| compound | case | method | remark | core-level As 3d5/2 binding energy (from the vacuum level, calibrated to one measured line) [eV] |
|---|---|---|---|---|
| GaAs(100)-(2×2), ending in As dimers with one H each | surface As atom (bonded to 2 Ga and As; level with the surface's top heavy atom; one of 4 alike) | PBEsol ΔSCF on r²SCAN+rVV10 geometries | its lab check passed, but had no case like this; its calibration, in a metal, may not carry over | 45.62 |